Computed values

HSE predicts that In [R-3m] has a density of states within about 0.4 eV of the Fermi level of 0.335 states/eV per atom.

HSE gives tetragonal intermetallic Ir4Cu [I4/m, #87] a density of states within about 0.4 eV of the Fermi level of 0.635 states/eV per atom, a shear modulus (Hill average) of 186.4 GPa, a Young's modulus (Hill average) of 472.6 GPa, an elastic constant C11 of 545.9 GPa, an elastic constant C12 of 231.0 GPa and an elastic constant C13 of 240.8 GPa.

HSE gives monoclinic yttrium hafnium zirconium nitride (Y4HfZrN6) [C2/m, #12] ((001)-plane biaxial strain: -3.6%) a density of states within about 0.4 eV of the Fermi level of 0.155 states/eV per atom, an energy relative to the unstrained cell of 52.69 meV/atom and a mean in-plane stress, positive in tension of -18.48 GPa.

GGA-PBEsol predicts that tetragonal intermetallic MnIn2 [P4/mmm, #123] has a density of states within about 0.4 eV of the Fermi level of 0.640 states/eV per atom, a spin polarisation near the Fermi level of -21.23 %, a highest zone-centre vibration of the computed cell of 253.0 cm⁻¹ and a largest spin moment on one atom of 2.365 μB.

DFT-LDA gives monoclinic lutetium tungsten oxide (LuWO4) [P2/c, #13] (+2.4% equibiaxial strain in (010), other strain components zero) a density of states within about 0.4 eV of the Fermi level of 0.478 states/eV per atom.

BLYP predicts that monoclinic Sc3AsS2 [C2/m, #12] has a density of states within about 0.4 eV of the Fermi level of 0.483 states/eV per atom.

r²SCAN gives FeCoSn4 [I422] a density of states within about 0.4 eV of the Fermi level of 0.530 states/eV per atom, a spin polarisation near the Fermi level of -22.79 %, a highest zone-centre vibration of the computed cell of 198.6 cm⁻¹, a largest spin moment on one atom of 2.479 μB and an energy of mixing from FeSn2 and CoSn2 in the I4/mcm structure of 9.605 meV/atom.

GGA-PBEsol gives Ru3RhAu4 [C222] a density of states within about 0.4 eV of the Fermi level of 1.187 states/eV per atom, a shear modulus (Hill average) of 81.83 GPa, a Young's modulus (Hill average) of 221.0 GPa, a highest zone-centre vibration of the computed cell of 214.6 cm⁻¹, an energy of mixing from RhAu and RuAu in the I41/amd structure of 7.044 meV/atom and a Poisson's ratio (Hill average) of 0.351.